Calculations on TaSiAs in P4/nmm with DFT-r2SCAN yield a shear modulus of 109 GPa and an E-modulus of 269 GPa.

Calculations on Cr$_3$(P$_2$O$_7$)$_2$ in P$\bar{1}$, no. 2 with r2SCAN+U yield a shear modulus of 63 GPa and an E-modulus of 154 GPa.

Calculations on Zr$_2$SeS$_2$ in C2/m, no. 12 with DFT-r2SCAN yield a shear modulus of 47 GPa and an E-modulus of 117 GPa.

Calculations on InAl2F9 in P321 with DFT-r2SCAN yield a shear modulus of 43 GPa and an E-modulus of 84 GPa.

Calculations on Cu3Ag2 in P4/nmm with DFT-r2SCAN yield a shear modulus of 33 GPa and an E-modulus of 91 GPa.

With DFT-r2SCAN, we obtain for TaNb12In3 in Fm-3 a shear modulus of 65 GPa and an E-modulus of 172 GPa.

With r2SCAN+rVV10, we obtain for Sn$_2$SiSe$_6$ in C2/c, no. 15 a shear modulus of 10 GPa and an E-modulus of 25 GPa.

Calculations on TaNb$_4$C$_4$ in I4/m, no. 87 with DFT-r2SCAN yield a shear modulus of 167 GPa and an E-modulus of 413 GPa.

Calculations on AgBi$_3$S$_5$ in C2/m, no. 12 with r2SCAN+rVV10 yield a shear modulus of 20 GPa and an E-modulus of 53 GPa.

With DFT-r2SCAN, we obtain for Sr$_3$MgGeN$_4$ in Pnna, no. 52 a shear modulus of 44 GPa and an E-modulus of 113 GPa.

With DFT-r2SCAN, we obtain for MgAg$_5$ in Cmmm, no. 65 a shear modulus of 30 GPa and an E-modulus of 81 GPa.

Calculations on Ag2CuTiO4 in P2/m with r2SCAN+U yield a shear modulus of 35 GPa and an E-modulus of 96 GPa.

With r2SCAN+rVV10, we obtain for BiSbTe$_3$ in R3m, no. 160 a shear modulus of 19 GPa and an E-modulus of 47 GPa.

Calculations on Zr$_6$FeTe$_2$ in P$\bar{6}$2m, no. 189 with DFT-r2SCAN yield a shear modulus of 60 GPa and an E-modulus of 153 GPa.

Calculations on Ag$_2$MgSnTe$_4$ in I$\bar{4}$2m, no. 121 with DFT-r2SCAN yield a shear modulus of 13 GPa and an E-modulus of 35 GPa.

With DFT-r2SCAN, we obtain for Sc$_5$Pt$_2$Bi in I4/mcm, no. 140 a shear modulus of 17 GPa and an E-modulus of 46 GPa.